Simulation summary

Crystal; Case; Theory; Calculated bandgap energy [eV]
Ca2MnO4; (010) film, about 14 Å thick (on the ordered crystal's own axes), with Pb for the outermost Ca; r2SCAN meta-GGA; 1.41
MoIrAl; (001) film, about 11 Å thick ({10-10} on the underlying hexagonal axes); HISS; 0.00